[HSE06 hybrid DFT] AgZn2InTe4 (I-42m): calculated E_g (direct) = 1.52 eV, calculated electronic band gap E_g with SOC included = 1.24 eV